First-principles data

* Sn2TiHf3C2 (space group P3m1): DFT (r2SCAN) nearest-neighbour bond length d(Ti–C) 2.19 Å, nearest-neighbour bond length d(Hf–C) 2.27 Å, nearest-neighbour bond length d(Ti–Sn) 2.96 Å, nearest-neighbour bond length d(Hf–Sn) 3.06 Å
* Pd2EuGe (space group Pnma): DFT (r2SCAN) nearest-neighbour bond length d(Pd–Ge) 2.55 Å, nearest-neighbour bond length d(Eu–Pd) 3.03 Å
* AlBa3Se4Cl (space group Pnma): r2SCAN+rVV10 nearest-neighbour bond length d(Al–Se) 2.34 Å, nearest-neighbour bond length d(Ba–Cl) 3.12 Å
* C4H5GdN2O7S (space group P21/c): r2SCAN+rVV10 nearest-neighbour bond length d(O–H) 0.98 Å, nearest-neighbour bond length d(N–H) 1.01 Å, nearest-neighbour bond length d(C–H) 1.07 Å, nearest-neighbour bond length d(C–O) 1.26 Å, nearest-neighbour bond length d(C–N) 1.32 Å, d_NN(C–C) 1.37 Å
* ScY (space group P-3m1): DFT (r2SCAN) d_NN(Sc–Sc) 3.27 Å, nearest-neighbour bond length d(Y–Sc) 3.44 Å
* NpScLi2Te4 (space group P2/m): r2SCAN+rVV10 nearest-neighbour bond length d(Li–Te) 2.95 Å, nearest-neighbour bond length d(Sc–Te) 2.96 Å, nearest-neighbour bond length d(Np–Te) 3.11 Å
* TaCu2RbTe4 (space group Ama2): r2SCAN+rVV10 nearest-neighbour bond length d(Cu–Te) 2.58 Å, nearest-neighbour bond length d(Ta–Te) 2.61 Å, nearest-neighbour bond length d(Rb–Te) 3.61 Å
* In5ZnTe8 (space group C2): r2SCAN+rVV10 nearest-neighbour bond length d(Zn–Te) 2.66 Å, nearest-neighbour bond length d(In–Te) 2.81 Å
* Pb3SbCl3 (space group P21/m): r2SCAN+rVV10 nearest-neighbour bond length d(Pb–Cl) 2.89 Å, nearest-neighbour bond length d(Pb–Sb) 3.10 Å
* GaCrMoC (space group P63mc): DFT (r2SCAN) nearest-neighbour bond length d(Cr–C) 2.00 Å, nearest-neighbour bond length d(Mo–C) 2.13 Å, nearest-neighbour bond length d(Cr–Ga) 2.73 Å
* Ga12Bi2Sr6O27 (space group R3): DFT (r2SCAN) nearest-neighbour bond length d(Ga–O) 1.82 Å, nearest-neighbour bond length d(Bi–O) 2.17 Å, nearest-neighbour bond length d(Sr–O) 2.47 Å
* AuGdOS (space group P2221): DFT (r2SCAN) nearest-neighbour bond length d(Gd–O) 2.28 Å, nearest-neighbour bond length d(Au–S) 2.29 Å
* Al(SeO3)2·2H2O (space group P21/c): r2SCAN+rVV10 nearest-neighbour bond length d(H–O) 0.99 Å, nearest-neighbour bond length d(Se–O) 1.68 Å, nearest-neighbour bond length d(Al–O) 1.87 Å
* SrSbS2F (space group P4/nmm): r2SCAN+rVV10 nearest-neighbour bond length d(Sb–S) 2.38 Å, nearest-neighbour bond length d(Sr–F) 2.46 Å
* Ga2InRbI8 (space group P-3): r2SCAN+rVV10 nearest-neighbour bond length d(Ga–I) 2.55 Å, nearest-neighbour bond length d(In–I) 3.40 Å, nearest-neighbour bond length d(Rb–I) 4.24 Å
* AgCu2Y5 (space group I4/mcm): DFT (r2SCAN) d_NN(Cu–Cu) 2.80 Å, nearest-neighbour bond length d(Y–Cu) 2.90 Å, nearest-neighbour bond length d(Y–Ag) 3.20 Å
* NiPdIrO6 (space group P-31c): r2SCAN+U nearest-neighbour bond length d(Ir–O) 1.93 Å, nearest-neighbour bond length d(Pd–O) 1.99 Å, nearest-neighbour bond length d(Ni–O) 2.08 Å
* SrPtSn2 (space group Immm): DFT (r2SCAN) nearest-neighbour bond length d(Pt–Sn) 2.70 Å, nearest-neighbour bond length d(Sr–Sn) 3.26 Å, nearest-neighbour bond length d(Sr–Pt) 3.52 Å
* Mn5CsS8 (space group P1): DFT (r2SCAN) nearest-neighbour bond length d(Mn–S) 2.29 Å, nearest-neighbour bond length d(Cs–S) 3.44 Å
* MoPr2B2O9 (space group P-1): DFT (r2SCAN) nearest-neighbour bond length d(B–O) 1.35 Å, nearest-neighbour bond length d(Mo–O) 1.75 Å, nearest-neighbour bond length d(Pr–O) 2.39 Å
* Tm2Te4SO14 (space group P-1): DFT (r2SCAN) nearest-neighbour bond length d(S–O) 1.47 Å, nearest-neighbour bond length d(Te–O) 1.84 Å, nearest-neighbour bond length d(Tm–O) 2.12 Å
* Sr2Zn6Si3 (space group P-62m): DFT (r2SCAN) nearest-neighbour bond length d(Zn–Si) 2.46 Å, nearest-neighbour bond length d(Sr–Si) 3.23 Å
* GaAg2TlSe4 (space group I-4): r2SCAN+rVV10 nearest-neighbour bond length d(Ga–Se) 2.41 Å, nearest-neighbour bond length d(Ag–Se) 2.62 Å, nearest-neighbour bond length d(Tl–Se) 2.68 Å
* Zn4AgMg (space group F-43m): DFT (r2SCAN) d_NN(Zn–Zn) 2.53 Å, nearest-neighbour bond length d(Ag–Zn) 2.97 Å, nearest-neighbour bond length d(Mg–Zn) 2.98 Å